Simulation summary

Q: What does Boltzmann equation in the hybrid HSE06 give for ScInN$_2$ (Pmc2$_1$)?
A: The wave-like tunneling fraction of κ$_L$ at 300 K from the Boltzmann transport equation with HSE06 is 0.21 %, the κ$_{ph}$ anisotropy ratio (max/min, 300 K, HSE06-BTE) is 1.51, the HSE06 Boltzmann-transport lattice thermal conductivity κ$_l$ along the poorest-conducting direction at 300 K is 39.36 W m⁻¹ K⁻¹, the HSE06 mean relative line width of the phonon modes at 300 K from the Peierls-Boltzmann equation is 0.45 % and the Tr(κ$_{ph}$)/3 at 300 K at the HSE06 level is 47.8 W m⁻¹ K⁻¹.

Q: What does Boltzmann equation in the hybrid HSE06 give for Ga$_2$SbP (I$\bar{4}$2d)?
A: The wave-like tunneling fraction of κ$_L$ at 300 K from the Boltzmann transport equation with HSE06 is 0.00 %, the κ$_{ph}$ anisotropy ratio (max/min, 300 K, HSE06-BTE) is 1.11, the HSE06 Boltzmann-transport lattice thermal conductivity κ$_l$ along the poorest-conducting direction at 300 K is 25.78 W m⁻¹ K⁻¹, the mean relative phonon linewidth at 300 K (HSE06) is 0.5 % and the HSE06-BTE ⟨κ$_l$⟩ at 300 K is 27.73 W m⁻¹ K⁻¹.